r2SCAN meta-GGA predicts that Sc2ZrZn3 in P4/mmm has a quadrupole coupling size (Zr) of 10.9 MHz and a highest NQR line (Zr) of 3.28 MHz.
r2SCAN meta-GGA gives Ca3N2 in R-3c a quadrupole coupling size (N) of 0.485 MHz and a highest NQR line (N) of 0.364 MHz.
r²SCAN+rVV10 gives SbAs2Se6 in C2/c a quadrupole coupling size (As) of 68.0 MHz and a highest NQR line (As) of 34.2 MHz.
r2SCAN meta-GGA predicts that CaCoZn11 in C2/m has a quadrupole coupling size (Co) of 7.34 MHz and a highest NQR line (Co) of 1.47 MHz.
r²SCAN+U predicts that GaGeMoO6 in P42nm has a quadrupole coupling size (Ge) of 12.9 MHz, a highest NQR line (Ge) of 2.11 MHz, a field gradient Vzz (Mo) of 10.3 ×10²¹ V/m², a field gradient's asymmetry (Mo) of 0.79, a quadrupole coupling size (Mo) of 5.46 MHz and a highest NQR line (Mo) of 1.49 MHz.
r2SCAN meta-GGA gives Ca4HfNb3N8 in R-3m a quadrupole coupling size (Nb) of 16.6 MHz and a highest NQR line (Nb) of 2.68 MHz.
r2SCAN meta-GGA predicts that Hf3Rh2CuZn3 in P-62m has a quadrupole coupling size (Zn) of 6.54 MHz and a highest NQR line (Zn) of 1.77 MHz.
r2SCAN meta-GGA predicts that GaSb2O6 in P42/mnm has a quadrupole coupling size (Sb) of 58.4 MHz and a highest NQR line (Sb) of 15.4 MHz.
r2SCAN meta-GGA gives SrCaF5 in P4/mmm a quadrupole coupling size (Ca) of 0.476 MHz and a highest NQR line (Ca) of 0.102 MHz.
r2SCAN meta-GGA predicts that Ba3CaGe2O6 in P-3m1 has a quadrupole coupling size (Ge) of 80.5 MHz, a highest NQR line (Ge) of 13.4 MHz, a field gradient Vzz (O) of 5.18 ×10²¹ V/m², a field gradient's asymmetry (O) of 0.32, a quadrupole coupling size (O) of 3.21 MHz and a highest NQR line (O) of 0.944 MHz.
r2SCAN meta-GGA gives ZrTi2Ni in Cmcm a quadrupole coupling size (Ti) of 20.8 MHz, a highest NQR line (Ti) of 4.31 MHz, a field gradient Vzz (Ni) of 3.32 ×10²¹ V/m², a field gradient's asymmetry (Ni) of 0.11, a quadrupole coupling size (Ni) of 13.0 MHz and a highest NQR line (Ni) of 6.52 MHz.
r2SCAN meta-GGA gives LaEuPd2 in Amm2 a quadrupole coupling size (Eu) of 13.6 MHz and a highest NQR line (Eu) of 4.02 MHz.